DFT results

At the r²SCAN level, AgTlVF6 in F-43m (-4.5% biaxial strain in the (111) plane, other dimensions held) shows a total magnetic moment per atom of 0.11 Bohr magnetons per atom.
At the GGA-PBEsol level, Rh₃IrAl₄ in P4/mmm (at 2.5 GPa) shows a computed band gap Eg of 0.00 eV.
At the SG4 level, Ca₂IrNi₃P₄ in P4̄m2 shows a near-Fermi-level density of states (DOS, window half-width ≈ 0.2 eV) of 0.584 states/eV per atom.
At the r2SCAN-L level, HfRuGe in P6̄2m (remark: doubtful: it includes the strain energy of another functional's geometry) shows a formation energy of -0.72 eV per atom.
At the HSE06+D3 level, Cl in Cmce (at 3 GPa) shows an electron band mass of 2.55 m_e.
At the PET-OMAD-S (machine-learned potential) level, ordered AlAs₀.₈P₀.₂ in I4̄ shows a lowest ω_opt(Γ) (< 0 if imaginary) of 106.8 1/cm.
At the GGA-PBEsol level, PbGe₃Te₄ in Pm shows a volume of 28.5 Å^3/atom.
At the r²SCAN level, IrCu4Ag in P3m1 (+1% uniaxial strain along [11-20]) shows a ⟨ε⊥⟩ of -0.382 %.
At the HISS level, Ca₂Sc₃Se₆ in C2/m shows a near-Fermi-level density of states (DOS, window half-width ≈ 0.4 eV) of 0.271 states/eV per atom.
At the AM05 level, CrPt₂ in Immm (remark: not the ground state; doubtful) shows a near-Fermi-level density of states (DOS, window half-width ≈ 0.2 eV) of 0.865 states/eV per atom and an avg. Fermi velocity vF of 3.640 10⁵ m/s.
According to GGA-PBEsol, CrNiCo₄Al₂ in R3̄m has a volume of 11.1 Å^3/atom.
According to LDA, CrCu₄ in I4/m has a total magnetic moment per atom of 0.65 Bohr magnetons per atom.
According to GGA-PBEsol, SnGe₂SiSe₈ in P4̄ has a reciprocal of the direction-averaged inverse hole effective mass of 0.421 m_e.
At the LDA level, BaMg₂Au₂ in I4/mmm shows a formation energy of -0.61 eV per atom.
According to SG4, V₁₀Si₆C in P3̄1m (on the lattice of Mo10Si6C) has a near-Fermi-level density of states (DOS, window half-width ≈ 0.4 eV) of 0.849 states/eV per atom.
According to r²SCAN, In₆WO₁₂ in R3̄ (+5.4% shear strain between [1-100] and [0001]) has an electron band mass of 0.27 m_e.
At the GFN1-xTB (tight binding) level, MgTi2O4 in Cmcm (-1.5% biaxial strain in the (001) plane) shows a near-Fermi-level density of states (DOS, window half-width ≈ 0.4 eV) of 0.942 states/eV per atom, a strain energy per atom of 3.003 meV per atom and an avg. in-plane stress (+ = tension) of -3.742 GPa.
According to mBJ, KO in Cmce has an electron band mass of 1.30 m_e.
At the rVV10 level, C₁₃H₁₀N₄O₅ in C2 (+3% biaxial strain in the (010) plane) shows a computed minimum direct band gap of 1.773 eV.
According to BEEF-vdW, InB₄N₂P₃ in R3m has a formation energy of -0.11 eV per atom.
At the HSE level, BaLaMnRuO6 in I-4 shows a total magnetic moment per atom of 0.60 Bohr magnetons per atom.
At the r²SCAN level, Ba₄SbTe₂Cl in I4/mmm shows a formation energy of -2.01 eV per atom.
According to r²SCAN, UPt₄B in P6/mmm (+1% biaxial strain in the (11-20) plane) has a computed band gap Eg of 0.00 eV.
At the SOGGA level, InGa₅P₂Sb₄ in P3m1 (+1.5% biaxial strain in the (0001) plane, other dimensions held) shows a computed band gap Eg of 0.00 eV.